- BiLaTe2 [P4/mmm, no. 123]: r²SCAN+rVV10 density 7.26 g/cm^3, atomization energy per atom 3.87 eV per atom, Fermi-level density of states 0.563 per eV per atom
- Ba2FeTaO6 [R-3m]: DFT-r2SCAN density 7.50 g/cm^3, formation energy with respect to competing phases -37 meV/atom, atomization energy per atom 6.30 eV per atom
- zirconium(IV) nitride (Zr3N4) [R-3m, no. 166]: r²SCAN+rVV10 density 6.39 g/cm^3, formation energy with respect to competing phases 50 meV/atom, atomization energy per atom 7.13 eV per atom [experimental value: Zr3N4 (cubic (c-Zr3N4), I-43d): density 7.15 g/cm³]
- KCl2F [R3m]: r²SCAN+rVV10 density 1.96 g/cm^3, atomization energy per atom 2.65 eV per atom
- LiNa7O4 [R3m, no. 160]: DFT-r2SCAN density 2.40 g/cm^3, atomization energy per atom 3.11 eV per atom
- Mg2PbXe [R-3m]: DFT-r2SCAN density 3.59 g/cm^3, formation energy with respect to competing phases 315 meV/atom, atomization energy per atom 1.39 eV per atom
- NaS2Zr [P63/mmc, no. 194]: DFT-PBE density 3.66 g/cm^3, formation energy with respect to competing phases 15 meV/atom, atomization energy per atom 4.86 eV per atom, Fermi-level density of states 0.40 per eV per atom
- LaY [P4/mmm, no. 123]: DFT-r2SCAN density 5.35 g/cm^3, atomization energy per atom 3.98 eV per atom, Fermi-level density of states 1.194 per eV per atom